Calculated properties

1. AlGaTi (I4_1/amd): SG4 energy of formation -0.5 eV per atom
2. O6Ta2V(11-20) (P-31m), 5.2 Å thin film: TASK net moment 0.3 μB per atom
3. FeGeScSiZr (Cm): HSE06 hybrid DFT theoretical band gap 0.0 eV
4. MoTa (P4mm): HSE06 hybrid DFT (remark: doubtful: it includes the strain energy of another functional's geometry) energy of formation -0.2 eV per atom